Task: estimate the PBEsol result for Ca2NCl (space group R-3m) (-2% uniaxial strain along [0001]) (remark: without LO-TO splitting).
Answer: highest phonon wavenumber at q = 0 (without LO–TO splitting) 429 cm-1